DFT results

isolated slab with 8 metal-atom layers built from bulk ferroelectric Pca21 HfO2 in the (110) orientation, polar direction c, at the film's own equilibrium in-plane lattice, areas of the bulk-truncated cell, no surface passivation by one-shot HSE06 on r2SCAN+rVV10 orbitals and geometries (remark: not checked against measurements) -> surface energy (mean of both faces) 1.65 J/m², energy relative to the bulk monoclinic (P21/c) phase 541.7 meV per cation, energy of the crystal that it was cut from relative to the bulk monoclinic (P21/c) phase 71.9 meV per cation